First-principles data

Compound; Symmetry; System; Theory; Result
monoclinic Ge₃SiTe₅; P2₁/c; -; r2SCAN+rVV10; formation energy -0.06 eV per atom
monoclinic Si₂Tl₅; P2/m; nonmagnetic calculation; r²SCAN; mean atomic volume 27.5 A^3/atom
orthorhombic GaMoO₆Y; P2₁2₁2₁; -; r²SCAN; mean atomic volume 11.5 A^3/atom
tetragonal O₆Sn₂Zr; P4₂/mnm; -; r2SCAN+rVV10; "density 6.37 g/cm3; energy above the lowest-energy combination of other phases 51 meV atom⁻¹; E_coh per atom 5.85 eV per atom"
rutile-type F₂Pd; P4₂/mnm; -; r²SCAN; "maximum local magnetic moment 1.33 μB; magnetisation μ_0M 0.00 T; min(E_non-FM) − E_FM -121 meV per magnetic atom"
orthorhombic O₅ScTiY; Pbam; -; r²SCAN; "density 4.51 g/cm3; E_coh per atom 7.03 eV per atom"
hexagonal Ir₂₇Ni₁₈PaTh₈; P6/mmm; -; r²SCAN; formation energy -0.53 eV per atom
cubic AgCu₄Pd₃; Im-3m; -; r²SCAN; "density 10.52 g/cm3; energy above the lowest-energy combination of other phases 12 meV atom⁻¹; E_coh per atom 3.94 eV per atom; density of states at the Fermi energy 0.23 per eV per atom"